DFT results

monoclinic HfO2, Ti_Hf–N_i, net magnetization 0 μB (q = +3), 1 μB (q = +2), metastable geometry for q = +2 | HISS + one-dimensional multiphonon theory with HSE06 coupling (remark: it has rearranged away from the named sites; other routes probably dominate; depends on where the coupling is taken; such values missed their lab check badly, and real capture can be far faster) | direct multiphonon capture cross-section at 300 K (electron capture at charge +3): 1.4e-22 cm²